DFT results

compound & space group & case & theory & remark & result \\
\hline
beta-Ga2O3 & C2/m & silicon replacing gallium next to a hydrogen interstitial defect, charge 0, at a 4-fold site of Ga, C1 symmetry, local vibrational mode: the highest of 5, mainly a stretch of Si-H & r²SCAN & rough, as the stretch pulls hard on its neighbours & isotope shift of the harmonic wavenumber (D in place of the defect's H) -543.8 cm-1; harmonic H/D wavenumber ratio (D in place of the defect's H) 1.394 \\
alpha-quartz SiO2 & P3221 & C on Si's site next to interstitial K, charge 0, C1 symmetry, local vibrational mode: the 2nd highest of 3, in a phonon gap & r²SCAN & its lab check passed, but had no case like this & isotope shift of the harmonic wavenumber (¹³C in place of ¹²C at the defect's C) -18.7 cm-1 \\
GaN & - & boron replacing gallium next to fluorine replacing nitrogen, charge +2, Cs symmetry, local vibrational mode: the 8th highest of 9, in a phonon gap & r²SCAN & its lab check passed, but had no case like this & isotope shift of the harmonic wavenumber (¹⁰B in place of ¹¹B at the defect's B) 3.6 cm-1 \\
diamond-cubic Ge & Fd-3m & C on Ge's site next to interstitial H, at the measured lattice, charge -1, C3v symmetry, local vibrational mode: the 4th highest of 4 & r²SCAN & - & isotope shift of the harmonic wavenumber (D in place of the defect's H) -12.8 cm-1; harmonic H/D wavenumber ratio (D in place of the defect's H) 1.033; isotope shift of the harmonic wavenumber (¹³C in place of ¹²C at the defect's C) -13.5 cm-1 \\
HfZrO4 & Pc & C on O's site next to C on O's site, polar orthorhombic phase, Hf and Zr in alternate (001) planes, charge +2, at a 3-fold site of O, C1 symmetry, local vibrational mode: the only one, mainly a stretch of C-C & r²SCAN & its lab check passed, but had no case like this & isotope shift of the harmonic wavenumber (¹³C in place of ¹²C at both of the defect's C) -74.6 cm-1 \\
cubic Sc2O3 & Ia-3 & nitrogen replacing oxygen next to a hydrogen interstitial defect, charge 0, C1 symmetry, local vibrational mode: the highest of 2, mainly a stretch of N-H & r²SCAN & - & isotope shift of the harmonic wavenumber (D in place of the defect's H) -894.5 cm-1; harmonic H/D wavenumber ratio (D in place of the defect's H) 1.369; isotope shift of the harmonic wavenumber (¹⁵N in place of ¹⁴N at the defect's N) -7.1 cm-1 \\
4H-SiC & P63mc & P on Si's site next to interstitial H, 4H polytype, charge 0, Cs symmetry, local vibrational mode: the 2nd highest of 5 & r²SCAN & - & isotope shift of the harmonic wavenumber (D in place of the defect's H) -399.6 cm-1; harmonic H/D wavenumber ratio (D in place of the defect's H) 1.364 \\
2H-WS2 & P63/mmc & vacancy of S next to interstitial H, 2H polytype, at the measured lattice, charge +1, C3v symmetry, local vibrational mode: the 2nd highest of 2, 2-fold degenerate & r²SCAN & - & isotope shift of the harmonic wavenumber (D in place of the defect's H) -240.5 cm-1; harmonic H/D wavenumber ratio (D in place of the defect's H) 1.409 \\
sinoite (Si2N2O) & - & phosphorus replacing silicon next to a hydrogen interstitial defect, charge 0, C1 symmetry, local vibrational mode: the highest of 4, mainly a stretch of P-H & r²SCAN & - & isotope shift of the harmonic wavenumber (D in place of the defect's H) -660.5 cm-1; harmonic H/D wavenumber ratio (D in place of the defect's H) 1.394 \\
diamond cubic Si & Fd-3m & N on Si's site next to interstitial O, charge -1, C1 symmetry, local vibrational mode: the 3rd highest of 4 & r²SCAN & - & isotope shift of the harmonic wavenumber (¹⁵N in place of ¹⁴N at the defect's N) -17.7 cm-1 \\
HfSiO4 & I41/amd & yttrium replacing hafnium next to a hydrogen interstitial defect, charge 0, C1 symmetry, local vibrational mode: the highest of 4, mainly a stretch of O-H & r²SCAN & rough, as the stretch pulls hard on its neighbours & isotope shift of the harmonic wavenumber (D in place of the defect's H) -889.3 cm-1; harmonic H/D wavenumber ratio (D in place of the defect's H) 1.373; isotope shift of the harmonic wavenumber (¹⁸O in place of ¹⁶O at an O 0.99 Å from the defect's H) -10.6 cm-1 \\
sapphire (Al2O3) & - & carbon replacing aluminum next to calcium replacing aluminum, charge -2, C1 symmetry, local vibrational mode: the 2nd highest of 2, mainly a stretch of O-C & r²SCAN & its lab check passed, but had no case like this & isotope shift of the harmonic wavenumber (¹³C in place of ¹²C at the defect's C) -21.5 cm-1; isotope shift of the harmonic wavenumber (¹⁸O in place of ¹⁶O at an O 1.39 Å from the defect's C) -13.4 cm-1 \\
monoclinic HfO2 & - & barium replacing hafnium next to nitrogen replacing oxygen, charge +3, at a 3-fold site of O, C1 symmetry, local vibrational mode: the highest of 2, mainly a stretch of O-N & r²SCAN & its lab check passed, but had no case like this & isotope shift of the harmonic wavenumber (¹⁵N in place of ¹⁴N at the defect's N) -27.4 cm-1; isotope shift of the harmonic wavenumber (¹⁸O in place of ¹⁶O at an O 1.25 Å from the defect's N) -26.9 cm-1 \\
C-type Y2O3 & - & silicon replacing yttrium, charge +1, C2 symmetry, local vibrational mode: the 4th highest of 4 & r²SCAN & its lab check passed, but had no case like this & isotope shift of the harmonic wavenumber (³⁰Si in place of ²⁸Si at the defect's Si) -3.1 cm-1 \\
InGaZnO4 & P2/m & nitrogen replacing oxygen next to antisite zinc on the gallium sublattice, Ga and Zn ordered in rows, charge +3, C1 symmetry, local vibrational mode: the 2nd highest of 3, an asymmetric O-N-O stretch & r²SCAN & its lab check passed, but had no case like this & isotope shift of the harmonic wavenumber (¹⁵N in place of ¹⁴N at the defect's N) -18.6 cm-1 \\
InP & - & antisite phosphorus on the indium sublattice next to silicon replacing indium, charge +1, Cs symmetry, local vibrational mode: the 8th highest of 10 found about its light atoms, in a phonon gap & r²SCAN & its lab check passed, but had no case like this; the defect has a further local mode, which wasn't calculated; further local modes may be missing & isotope shift of the harmonic wavenumber (³⁰Si in place of ²⁸Si at the defect's Si) -2.0 cm-1 \\